{"formula": "Sn2GeSiO6", "sg": "R3", "xc": "GGA-PBEsol", "conduction-band effective mass [m₀]": 0.86}